With rev-vdW-DF2 + harmonic transition-state theory, we obtain for subsurface F migration toward the Si-terminated (112) surface of tetragonal-phase MoSi2 (absorbed F (up to 2.15 Å deep) to adsorbed, each in its lowest-energy site, 1.2 atoms/nm²) (remark: not checked against measurements; a host atom moved far off its site; the saddle leads to a state with a displaced host atom) a log10 k (k in s⁻¹) at 200 °C of 2.8, a log10 k (k in s⁻¹) at 300 °C of 4.5 and a log10 k (k in s⁻¹) at 400 °C of 5.8. Calculations on the reaction Si-Si + HF → Si-F + H-Si of one molecule with one Si-Si bond in amorphous SiO_x network with stoichiometry x = 1.5 (represented by Si44O66) (one site selected for a low-lying transition state, d(Si–Si) = 2.33 Å, attacked Si with 2 O and 2 Si neighbors, leaving Si with 2 O and 2 Si, ∠ at the latter = 101°, 111° and 122° from this bond) with transition-state theory on r²SCAN+rVV10 (remark: not checked against measurements; the glass is a bond-switching model; may be several orders of magnitude too high; the highest of 2 saddles; no tunnelling or back reaction) yield a log₁₀ of the elementary-step rate constant in s⁻¹ once the molecule has reached the bond, at 25 °C of -2.1 and a log10 of the reaction rate per bond in s⁻¹ at 25 °C, in equilibrium with the gas at 1 bar of -2.4. Calculations on the reaction Si-H + NH3 → Si-NH2 + H2 of one molecule with one Si-H bond in hydrogenated a-SiCN containing 39 atom % H (Si36N22C28H54 supercell) (local environment of one 1.5 Å bond selected for an energetically low transition state: target Si linked to 2 H, 1 N and 1 C, outgoing H to 1 Si) with transition-state theory on r²SCAN+rVV10 (remark: not checked against measurements; the glass is a bond-switching model; may be several orders of magnitude too high; the highest of 2 saddles; no tunnelling or back reaction) yield a log₁₀ of the elementary-step rate constant in s⁻¹ once the molecule has reached the bond, at 25 °C of -10.1 and a log10 of the reaction rate per bond in s⁻¹ at 25 °C, in equilibrium with the gas at 1 bar of -10.4. With transition-state theory on r²SCAN+rVV10, we obtain for the reaction Si-O + H2S → Si-SH + H-O of one molecule with one Si-O bond in amorphous SiO2 (at one 1.61 Å bond picked as typical, with the attacked Si bonded to 4 O, and the leaving O to 2 Si at an angle of 158° to the bond) (remark: not checked against measurements; a learned potential made the glass; may be several orders of magnitude too high; no tunnelling or back reaction) a log₁₀ of the elementary-step rate constant in s⁻¹ once the molecule has reached the bond, at 25 °C of -29.6 and a log10 of the reaction rate per bond in s⁻¹ at 25 °C, in equilibrium with the gas at 1 bar of -31.3.